Crystal	Symmetry	Case	Method	Remark	Result
defect-pyrochlore SrSnO3	-	stress-free	r2SCAN+rVV10	not checked against measurements; the defect-pyrochlore cell's phonons weren't tested	energy above the perovskite phase 1445.7 meV per formula unit
elementary step *Al(CH$_{3}$)$_{2}$ + *MoF$_{6}$ → *Al(CH$_{3}$)$_{2}$F + *MoF$_{5}$ on the Mo(111) surface	-	-	rev-vdW-DF2	this method puts whole depositions too far uphill	ΔE of reaction with adsorbates at infinite separation -2.92 eV
β-Si$_{3}$N$_{4}$(0001) terminated with 6.0 OH nm⁻² and 6.0 NH nm⁻²	-	ordered monolayer of the silanetriol C11H26O4Si (O-H* + R-Si(OH)3 → O-Si(OH)2R* + H2O, R = 11-hydroxyundecyl), molecular coverage 2 nm⁻², 1 per periodic cell	rev-vdW-DF2	this kind of calculation missed its lab check; the silanes aren't cross-linked	height of the monolayer's topmost atom above that of the uncoated surface, excluding hydrogen atoms 7.1 Å
C/θ-CuAl$_{2}$(110) (Al termination, 1 adatom/cell)	-	cut with its top layer 1.35 Å above the next (Al) layer, termination variant 1, 163 Å² surface cell	r²SCAN	not checked against measurements	fraction of reflected electrons with conserved in-plane wavevector 0.66; probability of electron reflection into another band 0.32
an O vacancy with added H near the interface of amorphous SiO2 on amorphous InGaZnO4 (model 2)	-	1.2 Å into the amorphous InGaZnO4 from interface 1	HISS	one site in one model; the passivant doesn't stay bonded at the defect; the defect moves or rebonds away from this site; an unsure charge correction; its depth differs with its charge; not checked against measurements	detachment energy of hydrogen as a free atom when the Fermi level lies at the conduction band edge of amorphous InGaZnO$_{4}$ 3.12 eV
gas-phase dissociative electron attachment e⁻ + Si(OH)(OMe)2 → Si(OH)(OMe) + OCH3⁻	-	-	r2SCAN-D4//ωB97X-D3(BJ)	not checked against measurements	thermochemical threshold E$_{th}$(0 K) 1.52 eV
intermetallic Hf$_{2}$Zn	I4/mmm	-	PBEsol + Boltzmann transport with electron-phonon scattering	the same calculation in r2SCAN missed its lab check on Hall coefficients for a constant mean free path	ordinary Hall effect (OHE) coefficient in a weak a-axis magnetic field at 295 K (negative for electrons) -3.88 ×10⁻¹⁰ m³/C; ordinary Hall coefficient R$_{0}$ in the low-field limit (T = 295 K, H ∥ c, negative for electrons) -3.00 ×10⁻¹⁰ m³/C; orientationally averaged weak-field ordinary Hall coefficient at 295 K -3.59 ×10⁻¹⁰ m³/C; lattice-scattering-limited Hall mobility at 295 K based on averages over directions 11 cm²/Vs
Te vacancy filled by O$_{2}$ in a freestanding 2H-MoTe$_{2}$ monolayer	-	-	HSE06	a lower bound, as the guest's own compounds aren't counted; not checked against measurements	E$_{form}$ of the neutral defect, Mo-rich, O reference: O$_{2}$ gas -2.17 eV; E$_{form}$ of the neutral defect, Te-rich, O reference: O$_{2}$ gas -1.67 eV
single gas-phase pair of neutral Li and Br atoms	-	lowest electronic state found, relative to the separated-atom limit	scalar-relativistic MP2	not checked against measurements	potential energy of interaction with the atoms 1 Å apart 26.91 eV; potential energy of interaction with the atoms 1.1 Å apart 17.83 eV; potential energy of interaction with the atoms 1.2 Å apart 11.05 eV; potential energy of interaction with the atoms 1.3 Å apart 6.084 eV; potential energy of interaction with the atoms 1.4 Å apart 2.532 eV; potential energy of interaction with the atoms 1.5 Å apart 0.042 eV
alpha-PbO$_{2}$-type polymorph of TiO$_{2}$ with 1 gallium and 1 phosphorus co-substituted for titanium in every 8 formula units	-	stress-free, lowest-energy arrangement identified	PBEsol	the same calculation in r2SCAN+rVV10 missed its lab check; the α-PbO2-type cell is partly reconstructed; these methods wrongly put other TiO2 phases below rutile; the α-PbO2-type cell's phonons weren't tested	energy relative to rutile 0.3 meV per formula unit
overlayer of (CH$_{3}$)$_{3}$CN on the Mo/N-terminated (001) surface of β-Mo$_{2}$N	-	in-plane cell area 1.62 nm²	RPBE//rev-vdW-DF2	not checked against measurements	Ē_f per adsorbate (θ = 0.6 nm⁻², zero of energy: CH$_{4}$(g), NH$_{3}$(g), H$_{2}$(g)) 3.35 eV; Ē_f per adsorbate (θ = 1.2 nm⁻², zero of energy: CH$_{4}$(g), NH$_{3}$(g), H$_{2}$(g)) 3.37 eV; Ē_f per adsorbate (θ = 1.9 nm⁻², zero of energy: CH$_{4}$(g), NH$_{3}$(g), H$_{2}$(g)) 3.45 eV; Ē_f per adsorbate (θ = 2.5 nm⁻², zero of energy: CH$_{4}$(g), NH$_{3}$(g), H$_{2}$(g)) 3.74 eV; Ē_f per adsorbate (θ = 3.1 nm⁻², zero of energy: CH$_{4}$(g), NH$_{3}$(g), H$_{2}$(g)) 3.90 eV; Ē_f per adsorbate (θ = 3.7 nm⁻², zero of energy: CH$_{4}$(g), NH$_{3}$(g), H$_{2}$(g)) 3.98 eV
gaseous InCl2(SH)	-	-	PBE0-D3(BJ)	-	coordination bond length In-Cl, central atom to ligand 2.305 Å; coordination bond length In-S, central atom to ligand 2.355 Å; partial charge on the central In from IAO population analysis 0.93 e; Bader partial charge on the In centre 1.50 e